Computed values

- 3R-Nb2CS2, freestanding sheet, 1 layer: DFT (r2SCAN) (remark: doubtful) work function φ 5.7 eV
- MoNi(100) surface (P4/nmm), 11.0 Å film: DFT (PBE) work function φ 4.1 eV
- ordered W0.5Mo0.5Se2, neutral W monovacancy (V_{W}) in a sheet, 36-atom cell: DFT (PBEsol) work function φ 4.9 eV
- ordered Hf0.2Ti0.8N(001) surface (Immm), 15.3 Å film: DFT (PBE) work function φ 3.1 eV
- ordered PdSi0.5Ge0.5(010) surface (Pmc21), 18.5 Å film: DFT (PBEsol) work function φ 4.4 eV
- rutile VO2(001) surface (P42/mnm), 6.8 Å film: DFT (PBEsol) work function φ 4.4 eV; vs experiment: VO2 (P21/c): work function 4.81 eV
- ordered Hf0.5Zr0.5Au2(100) surface (C2/m), 17.4 Å film: DFT (PBEsol) work function φ 5.3 eV
- ordered Ta0.25Nb0.75N(100) surface (Imm2), 7.4 Å film: BLYP work function φ 3.7 eV